First-principles data

Si, N–Sn defect pair (N_i–Sn_Si), charge 0, spin 1/2, about Cs symmetry, nucleus: Si with 3 Si at 2.34 to 2.37 Å and 1 Sn at 2.64 Å, 5.77 Å from the atom with the most spin
functional: DFT-HSE06
remark: sensitive to the k-mesh; the isotropic part lacks core polarization
isotropic ²⁹Si hyperfine coupling a: -97.8 MHz
axial ²⁹Si hyperfine coupling b (A∥ = a + 2b): -8.78 MHz

beta-Si3N4, Si-site Mn, charge -2, spin 5/2, about Cs symmetry, nucleus: Si with 4 N at 1.65 to 1.76 Å, 3.04 Å from the atom with the most spin, mean of 2 alike
functional: DD-PBE0 on HSE06 geometries
remark: the isotropic part lacks core polarization
isotropic ²⁹Si hyperfine coupling a: -4.52 MHz
axial ²⁹Si hyperfine coupling b (A∥ = a + 2b): -0.54 MHz

4H-SiC, Fe interstitial, 4H polytype, charge -1, spin 1/2, about C1 symmetry, nucleus: Si with 4 C at 1.78 to 1.90 Å, 3.8 Å from the atom with the most spin
functional: DFT-HSE06
remark: the isotropic part lacks core polarization
isotropic ²⁹Si hyperfine coupling a: -25.3 MHz
axial ²⁹Si hyperfine coupling b (A∥ = a + 2b): -1.58 MHz

low quartz (SiO2), Cu–B defect pair (Cu_i–B_Si), charge -1, spin 1/2, about C2 symmetry, nucleus: Si with 4 O at 1.65 to 1.71 Å and 1 Cu at 2.34 Å, 2.34 Å from the atom with the most spin
functional: PBEsol on HSE06 geometries
remark: this charge is never the stable one; the isotropic part lacks core polarization
isotropic ²⁹Si hyperfine coupling a: -246 MHz
axial ²⁹Si hyperfine coupling b (A∥ = a + 2b): -16.6 MHz

Si2N2O (Cmc21), silicon–oxygen divacancy (V_Si–V_O), charge -1, spin 1/2, about C1 symmetry, nucleus: Si with 3 N at 1.63 to 1.78 Å and 1 O at 1.67 Å, 4.45 Å from the atom with the most spin
functional: r2SCAN on HSE06 geometries
remark: the isotropic part lacks core polarization
isotropic ²⁹Si hyperfine coupling a: -11.1 MHz
axial ²⁹Si hyperfine coupling b (A∥ = a + 2b): -1.49 MHz